crystal	system	method	remark	0 K thermochemical threshold energy [eV]
gas-phase dissociative ionization e⁻ + Ir(acac)(chd) → Ir(chd)⁺ + acac + 2 e⁻	acac: acetylacetonato, chd: 1,3-cyclohexadiene	ωB97M-V//ωB97X-D3(BJ)	not checked against measurements	11.20